Formula & Case & Method & Remark & Result \\
\hline
zinc blende gallium phosphide & W$_\text{Ga}$ defect, defect charge of -1 & r²SCAN & - & off-center displacement of W 0.00 Å \\
gas-phase dissociation InH2(SMe) → InH2 + SMe & - & CCSD(T)//ωB97X-D3(BJ) & not checked against measurements & energy required to break the bond at T = 0 K 3.13 eV \\
α-aluminum oxide & (H$_\text{i}$–Ge$_\text{Al}$) defect complex, q = -1, point group C3 & HSE06 at r2SCAN's lattice & - & d(H–Ge) at the defect 1.477 Å \\
the product complex of the gas-phase reaction HfCp2Cl2 + Si(OH)2(OSiH3)2 → Hf(OSi(OH)(OSiH3)2)CpCl2 + CpH & singlet; second reactant: a molecular model of a geminal silanol; surface modeled: silica & r2SCAN-D4//ωB97X-D3(BJ) & not checked against measurements & H$_{rel}$ (298 K, separated reactants as zero) -62.5 kJ/mol \\
clean TiN(100) & bis(ethylcyclopentadienyl)ruthenium adsorbed on a full inhibitor layer of trimethoxy(propyl)silane (bound by Si(nPr)(OMe)3 → SiC5H13O2* + CH3O*; 1.7 per nm²), less one molecule per cell,, in-plane cell area 1.78 nm² & rev-vdW-DF2//r2SCAN+rVV10 & not checked against measurements; its electronic state is in doubt & adsorption energy for molecular (undissociated) adsorption, negative if favorable -0.83 eV \\
the aqueous cleavage of the Si-N bond of Si(NH2)F2-NHSiH3 (a cluster model of silicon nitride) by H3PO4 & 3 further explicit waters, etchant at 1 mol/L, associative path & ωB97M-V/SMD//B3LYP-D4 & this method missed its lab check & G(reactant complex) − G(separated reactants) at 25 °C 24.9 kJ/mol; ΔG(INT1, adduct) at 25 °C relative to separated reactants -31.7 kJ/mol; Gibbs free energy change ΔG on going from the separated reactants to the second TS (Si–O bond formation) at 25 °C 0.3 kJ/mol; relative free energy at 25 °C of the adduct formed as the second intermediate, with the sum of the isolated reactants set to zero -15.4 kJ/mol; ΔG(separated reactants → adduct IM3) at 25 °C -49.8 kJ/mol; relative Gibbs energy of intermediate 4 (adduct, 25 °C, separated reactants taken as zero) -67.2 kJ/mol \\
gas-phase reaction RuF6 + NH3 → RuF5(NH2) + HF & - & transition-state theory on PBE0-D3(BJ) & not checked against measurements; the functionals disagree widely; the reactants first form a complex; the barrier from the reactants' complex may be much higher & log10 of the pseudo-first-order rate constant in s⁻¹ at 100 Pa of co-reactant and 200 °C 5.8; log10 of the pseudo-first-order rate constant in s⁻¹ at 100 Pa of co-reactant and 300 °C 5.5; log10 of the pseudo-first-order rate constant in s⁻¹ at 100 Pa of co-reactant and 400 °C 5.3 \\
SiCH2CHCH2 adsorbed on Si-terminated CoSi2(111) & - & rev-vdW-DF2 & - & Bader charge on the adsorbate (net) 0.34 e; work function change upon adsorption at one adsorbate per 1.12 nm² -0.65 eV; highest harmonic wavenumber of the adsorbate 3136 cm^-1 \\
clean Mo(110) & reaction [C2H5O]* + HfCl4 → Cl* + [C2H5O]HfCl3 at a full inhibitor layer of ethanol (bound by EtOH → C2H5O* + ½ H2; 5.9 per nm²), less one molecule per cell,, in-plane cell area 1.54 nm² & rev-vdW-DF2//r2SCAN+rVV10 & not checked against measurements; the reference layer relaxed to a lower form & energy change of reaction from isolated reactants to adsorbed products -0.87 eV; reaction energy from the separated reactants to the separated products 0.14 eV \\
polar orthorhombic (Pca21) Hf$_{0.5}$Zr$_{0.5}$O$_2$ with Tm on 18.8% of the cation sites and compensating vacancies on 4.69% of the O sites & 0 GPa, Hf$_{13}$Zr$_{13}$Tm$_6$O$_{61}$ quasirandom supercell, single configuration, single domain, 1-axis on the long axis, 3-axis on the polarization vector as defined from cubic fluorite & r²SCAN & not checked against measurements; the polar phase is strongly distorted & piezoelectric strain coefficient d$_{33}$ -0.6 pm/V; piezoelectric strain coefficient d$_{31}$ 0.7 pm/V; piezoelectric strain coefficient d$_{32}$ -1.8 pm/V; piezoelectric strain coefficient d$_{15}$ 3.1 pm/V; piezoelectric strain coefficient d$_{24}$ 10.7 pm/V; d33,f (clamped film, along c) -1.00 pm/V \\
gas-phase ion-pair formation e⁻ + AlMe2(nPr) → AlMe(nPr)⁺ + CH3⁻ + e⁻ & - & B2GP-PLYP-D3(BJ)//ωB97X-D3(BJ) & not checked against measurements & 0 K thermochemical threshold energy 9.40 eV \\
the aqueous cleavage of the Ti-O bond of Ti(OH)2F-OTi(OH)3 (a cluster model of TiO2) by HF with H3O⁺ & 3 further explicit waters, etchant at 1 mol/L, its parts already together, a path on which the metal first binds the new group & ωB97M-V/C-PCM//B3LYP-D4 & this method missed its lab check; the metal has fewer neighbors than in many solids, so may react far more easily than its film; the metal may hold too few waters; ωB97M-V's barriers on metals are below measured ones; forms with a further bridge, which can be much lower, were left out & Gibbs energy of activation at 25 °C taken as the largest increase from the reactants or any preceding minimum 68.8 kJ/mol; log10(k$_{Eyring}$/s⁻¹) per bond at 25 °C with 1 mol/L pre-associated etchant 0.7 \\